Formula; Symmetry; System; Functional; Result
ordered Hf0.5Zr0.5Se2; C2/m; 2D slab, 1 monolayer; LDA; EA 5.40 eV
InGaSSe; P3m1; sheet, 1 layer; PBE+D3; EA 4.47 eV
TaNbO5; P21/m; (010) surface, 9.6 Å film; PBE; calculated E_gap 2.13 eV
InB2N3; Cm; -; r2SCAN; density of states N(E) averaged over approximately EF ± 0.4 eV 0.081 states/eV per atom